DFT results

We ran r²SCAN on AgMg5S6 in C2/m and found that its Ag 4d PDOS per atom integrated over occupied states is 9.7, its occupied Ag 4d band center relative to the Fermi level is -3.65 eV, its S 3p PDOS per atom integrated over occupied states is 5.3 and its occupied S 3p band center relative to the Fermi level is -2.49 eV.

We ran r²SCAN on YNi4Ga6 in P-6m2, no. 187 and found that its Ga 4p PDOS per atom integrated over occupied states is 2.2 and its occupied Ga 4p band center relative to the Fermi level is -4.09 eV.

When Y2RuRh3Si4 in P-4m2, no. 115 is calculated with r²SCAN, the absorption cross section per unit volume of a small sphere in water from 400 to 700 nm is 21 μm²/μm³ and the absorption cross section per unit volume of a small sphere in water from 700 to 1350 nm is 5.7 μm²/μm³.

We ran r²SCAN on Tl3ThF7 in Cm, no. 8 and found that its energy separation between the two highest valence bands is 0.03 eV.